DD-RSH-CAM gives the point defect Ga(Bi) in BiSbTe₃ in P2/m (atomically ordered alloy) (remark: a further charge may be stable; a charge may not be stable; a lower state may be missing; this method missed its lab check) a lowest stable charge of -2 e.
r²SCAN with HSE06 band edges gives Cd on Ba's site in tetragonal BaTiO3 in P4mm (remark: the perfect host is probably unstable at 0 K) a lowest stable charge of 0.00 e.